Calculated properties

We ran DFT-PBEsol on Nb2Ni4Al3Ge3 (space group No. 139) and found that its formation enthalpy is -0.4 eV per atom.
We ran rSCAN on Ti2Si (space group Immm) (remark: doubtful: it includes the strain energy of another functional's geometry) and found that its formation enthalpy is -0.5 eV per atom.
When NbTe2Br2 (space group No. 2) is calculated with r²SCAN+D3(BJ), the formation enthalpy is -0.8 eV per atom.
We ran DFT-r2SCAN on Mg4Rh2SnGe (space group No. 187) and found that its formation enthalpy is -0.5 eV per atom.
We ran DFT-HSE06 on Cd4Mg2Se5Te (space group Cm) and found that its formation enthalpy is -0.9 eV per atom.
We ran PET-OMat-S (machine-learned potential) on TiAg2 (space group P4/nmm) and found that its formation enthalpy is 0.0 eV per atom.
When Ba3Lu2O6 (space group No. 139) is calculated with DFT (LDA), the formation enthalpy is -3.4 eV per atom.
When TiCu3Ga4 (space group No. 123) is calculated with DFT-PBEsol, the formation enthalpy is -0.2 eV per atom.
When MgCd3Hg2Te6 (space group No. 156) is calculated with AM05 (remark: doubtful: it includes the strain energy of another functional's geometry), the formation enthalpy is -0.4 eV per atom.
When CdB2ZrS3O3 (space group No. 1) is calculated with MACE-MPA-0 (machine-learned potential), the formation enthalpy is -1.6 eV per atom.
We ran DFT-PBEsol on AlGeP (space group No. 156) and found that its formation enthalpy is -0.3 eV per atom.
We ran MACE-MPA-0 (machine-learned potential) on ZrPd5 (space group No. 65) and found that its formation enthalpy is -0.6 eV per atom.